According to SevenNet-l3i5 (machine-learned potential), Al13Ge2P10Sb5 (C2, no. 5) (far configuration) (remark: doubtful) has a pair interaction energy (negative = attractive) of 0.042 eV.